beta-trigermanium tetranitride (No. 176), P = 10 GPa by optB88-vdW -> volume per atom 12.1 Å³ per atom
LuZr3In2 (No. 164) by PET-OMat-S (machine-learned potential) -> volume per atom 23.3 Å³ per atom
BaHgAsH (No. 129), -1.5% isotropic strain within the (001) plane by optB88-vdW -> volume per atom 22.6 Å³ per atom
Y4Ru3In (No. 123) by PET-OMat-S (machine-learned potential) -> volume per atom 21.3 Å³ per atom